Computed values

| Crystal | Space group | Method | Remark | net magnetization [Bohr magnetons per atom] |
|---|---|---|---|---|
| scandium vanadium fluoride ScVF6 | Fm-3m, no. 225 | r2SCAN+U | the magnetic order is undecided | 0.00 |
| NiBe3 intermetallic | I4/mmm, no. 139 | DFT-r2SCAN | - | 0.00 |
| KTlPb2S3 | C2/m | r2SCAN+rVV10 | - | 0.00 |
| manganese niobium nitride MnNb4N5 | Pmm2, no. 25 | DFT-r2SCAN | - | 0.00 |
| LiMgTiRuO6 | R3, no. 146 | DFT-r2SCAN | - | 0.00 |
| SbBr4Cl | C2/m | r2SCAN+D4 | - | 0.00 |
| strontium calcium chloride SrCa2Cl6 | Immm, no. 71 | r2SCAN+rVV10 | - | 0.00 |
| WFe2 Laves phase | - | DFT-PBE | - | 0.38 |
| SrMn6O12F | P1, no. 1 | DFT-r2SCAN | the magnetic order is undecided | 0.55 |
| Hf2ZnBi2 intermetallic | Immm, no. 71 | DFT-PBE | - | 0.00 |
| cesium silver fluoride CsAg2F6 | I422, no. 97 | DFT-r2SCAN | - | 0.00 |
| Mo7O(P2O7)6 | Cm, no. 8 | DFT-r2SCAN | the magnetic order is undecided | 0.07 |